First-principles data

crystal, symmetry, case, method, remark, theoretical Eg [eV], expt.
monoclinic CoNi₅, C2/m, -, optB88-vdW, -, 0.00, -
trigonal Y₂Se₃, P3̄m1, +2.25% shear strain between [1-100] and [0001], HISS, -, 2.13, -
CO₂-III, Cmce, at 1 GPa, HISS, -, 9.43, -
orthorhombic La₄CoBiSb, Amm2, -1.5% uniaxial strain along [100], r2SCAN+rVV10, -, 0.00, -
HfCoIn5, P4/mmm, -, HSE06, -, 0.00, -
orthorhombic C₆H₃I₃, P2₁2₁2₁, at 4.5 GPa, r2SCAN+D3(BJ), -, 2.79, -
monoclinic NbSTe, Cm, at 1.5 GPa, r2SCAN+rVV10, -, 0.00, -
KLiSn4Br10, I422, -, HSE06@PBE, -, 3.09, -
Zn2SbTi3O8, R-3m, +2% biaxial strain in the (10-10) plane, HSE06, -, 0.00, -
HfZrNbN3, P3m1, on the lattice of HfTiNbN3, HSE06, -, 0.00, -
Y5Se4S, I4/mmm, on the lattice of La5Se4S, r2SCAN, -, 0.00, -
tetragonal Ag₅F₄I, I4/m, -, M08-SO, -, 4.22, -
monoclinic Sr₂LuInTe₄, P2/m, at 3 GPa, AM05, -, 0.00, -
Cl3F, Cmc21, -, DD-r2SCANH, -, 6.56, -
monoclinic Mo₃VSe₄Te₄, Pm, -, rMS-RPBEl, -, 0.00, -
Ga7AlSe5S3, P3m1, -, MS2, -, 1.67, -
rhombohedral Y₃Sc₃Al₂N₈, R3m, "+1.5% uniaxial strain along [1-100], other dimensions held", HSE06, -, 1.08, -
hexagonal KTaO₂, P6₃/mmc, -, HSE06, -, 1.95, -
trigonal Cu₂AsCl, P3m1, at 3 GPa, PBEsol, -, 0.00, -
tetragonal CoPt₅Zn₄, P4/mmm, +1% biaxial strain in the (001) plane, PBEsol, -, 0.00, -
monoclinic ordered In₀.₅Ga₀.₅Bi, C2/m, "+2.4% biaxial strain in the (001) plane, other dimensions held", PBEsol, -, 0.00, -
hexagonal RuSn₈, P6̄2m, -, r2SCAN+rVV10, -, 0.00, -
cubic GeH₄, I4̄3m, -, r2SCAN0, -, 8.59, -
monoclinic TiPt₂S₅Se, Cm, -0.75% uniaxial strain along [100], HSE06+D3(BJ), -, 1.28, -
HBr phase III, Cmc2₁, -2.4% biaxial strain in the (001) plane, GW (G0W0 from PBE), -, 7.06, -
trigonal Sr₅PbSe₆, P3̄1m, -, r2SCAN0, -, 3.93, -
ScLiHfSe4, Imma, -, PBEsol0, -, 2.23, -
hexagonal FeCo₄Pt, P6/mmm, +3% shear strain between [0001] and [11-20], HSE06, -, 0.00, -
rhombohedral Mg₂AlVO₆, R3, -, HSE06, -, 3.57, -
LaCrH6, R-3m, -, PBEsol, not the ground state, 0.43, -
CrB-type ScSi, Cmcm, -, HSE06, -, 0.00, "band gap = 0 eV (metallic, no gap)"
trigonal Co₇SnAl₄, P3̄m1, -, HSEsol, -, 0.00, -